{"formula": "Pt2Ni2Rh", "sg": "C2/m", "xc": "rSCAN", "net spin moment [μB/atom]": 0.68}